Crystal	Symmetry	Theory	Theoretical direct band gap [eV]	Crystallographic density D$_{x}$ [g/cc]	Energy relative to the most stable decomposition products [meV/atom]
BeBPS	No. 160	HSE	3.98	2.66	168